r2SCAN ΔSCF on r2SCAN+rVV10 geometries gives an O atom (in C10H24N3O3W; bonded to H and O; accepting 2 H bonds from O, donating an H bond to O) of the adsorbed product of the step O-W(NtBu)2(NMe2)* + O3 → O-W(NtBu)2(NMeCH2-OOOH)* (earlier: W(NtBu)2(NMe2)2 binds at O-H and loses NMe2 as HNMe2) on silanol-terminated SiO2 (α-cristobalite, (101) face) with 4.9 single ≡Si–OH sites per nm² (θ = 0.61 nm⁻²) (remark: its lab check passed, but had no case like this; the product may have lower forms) an O 1s initial-state shift vs. the substrate line of 1.87 eV.